Simulation summary

Crystal & Symmetry & Method & Remark & Enthalpy of formation [eV/atom] \\
\hline
ordered In0.75Al0.25As0.5P0.5 & #42 & LDA & - & -0.29 \\
HfFe5S6 & P-31m & HSE06 & not the ground state & -0.57 \\